First-principles data

r2SCAN gives Ga1 Ir3 Y2 in R-3m, no. 166 (remark: metallic, and in good metals electrons carry most of the heat) an electronic thermal conductivity by Wiedemann Franz at 300 K of 20 W/(m K), a bulk over shear modulus of 2.60, a longitudinal sound speed of 4.55 km/s, a transverse sound speed of 2.29 km/s, a mean sound speed of 2.57 km/s, a Debye temperature of 293 K and a minimum lattice thermal conductivity of 0.74 W/(m K).
r2SCAN gives Pd8Pt2Sn in C2/m a calculated band gap with spin-orbit coupling of 0.00 eV.
r2SCAN+rVV10 gives H5 K1 Rb4 in Immm, no. 71 an electrons per atom (filled shells, Rb 4p) of 6.0, a band centre from the valence band top (filled shells, Rb 4p) of -10.45 eV, an electrons per atom (filled shells, K 3p) of 6.0, a band centre from the valence band top (filled shells, K 3p) of -13.19 eV, an electrons per atom (filled shells, H 1s) of 1.6 and a band centre from the valence band top (filled shells, H 1s) of -0.48 eV.
r2SCAN predicts that Cd2 O7 Ru2 in Fd-3m, no. 227 has a distance to the next valence band of its spin of 0.00 eV.
r2SCAN+rVV10 predicts that C18H20N2S2 in P-1, no. 2 has a hole mass (at 30° from the normal to the bc plane) of 1.7 m_e, a hole mass (at 24° from b) of 2.5 m_e and a hole mass (at 11° from [1−11]) of 5.5 m_e.
r2SCAN predicts that HfBe2 in P6/mmm has a quadrupole coupling size (Be) of 0.550 MHz and a highest NQR line (Be) of 0.275 MHz.
r2SCAN gives Au2 Cr1 Pd4 in P1, no. 1 a volume of 16 Å³/atom.
r2SCAN gives Bi2 Hf1 Zr6 in P-62m, no. 189 a width of hyperbolic range of 0.00 eV and a mean interband ε2 from 800 to 2500 nm of 44.
r2SCAN+rVV10 predicts that In2 Mo1 O10 Te2 in P2_1/c, no. 14 has a field gradient Vzz (Mo) of -8.69 ×10²¹ V/m², a field gradient's asymmetry (Mo) of 0.27, a quadrupole coupling size (Mo) of 4.62 MHz and a highest NQR line (Mo) of 1.37 MHz.
r2SCAN+U gives Ba1 F6 Mn1 Zn1 in P312, no. 149 a gap slope with pressure of 1.4 meV/GPa, a calculated gap slope with log volume of -0.08 eV, a calculated least direct gap slope with log volume of -0.16 eV, a log moment slope with log volume of 0.00 and a hydrostatic bulk modulus of 62.0 GPa.
r2SCAN predicts that CsCa(N3)3·H2O in P-1 has a volume of 15 Å³/atom.
r2SCAN predicts that Cr2 Na3 Pd1 S6 in C2/m, no. 12 has a volume of 18 Å³/atom.
r2SCAN+rVV10 predicts that C23H45N3O3 in P1, no. 1 has a hole mass (at 4° from [1−10]) of 1.8 m_e and a hole mass (at 4° from [110]) of 6.4 m_e.
r2SCAN+rVV10 gives Co(ClO4)2 in R-3 an effective density of valence states at 300 K of 1.1e+21 per cm³, a distance to the next valence band of its spin of 0.02 eV and a distance to the valence top of the other spin of 0.72 eV.
r2SCAN predicts that Ba2 Ir1 N2 in I4/mmm, no. 139 has a formation energy of -0.6 eV/atom.
r2SCAN+rVV10 predicts that La6 P1 S2 Se3 in C2/m, no. 12 has an absorption of a small sphere in water (400 to 700 nm) of 21 μm²/μm³ and an absorption of a small sphere in water (700 to 1350 nm) of 25 μm²/μm³.